Computed values

Q: What does r2SCAN give for Th2FeB10 [Pbam]?
A: The states at the Fermi level is 0.22 per eV per atom.

Task: estimate the r2SCAN result for NiRhPt [Cmcm].
Answer: states at the Fermi level 1.06 per eV per atom

Task: estimate the r2SCAN result for WNi₆Al [P4/mmm, tetragonal].
Answer: states at the Fermi level 0.78 per eV per atom

Task: estimate the r2SCAN result for Ba₂In₃Sn [Pmm2, orthorhombic].
Answer: states at the Fermi level 0.39 per eV per atom

Q: What does r2SCAN give for Sc₂MgTiO [P4/mmm, tetragonal]?
A: The states at the Fermi level is 0.37 per eV per atom.

Task: estimate the r2SCAN result for Ta₃Rh₂Ir [P4/mmm, tetragonal].
Answer: states at the Fermi level 0.71 per eV per atom

Task: estimate the r2SCAN result for Sc₅Co₂Ir [I4/mcm, tetragonal].
Answer: states at the Fermi level 0.64 per eV per atom

Q: What does r2SCAN give for Ti4InAl [C2/m]?
A: The states at the Fermi level is 0.44 per eV per atom.